Task: estimate the r2SCAN+rVV10 result for the reaction [C4H9S]* + MoF6 → F* + [C4H9S]MoF5 at a full inhibitor layer of butanethiol (bound by BuSH → C4H9S* + ½ H2; 5.6 per nm²), less one molecule per cell, on TiN(100) (clean surface) (1.78 nm² cell) (remark: not checked against measurements; the reference layer relaxed to a lower form).
Answer: ΔEr for non-interacting reactants going to non-interacting products 0.23 eV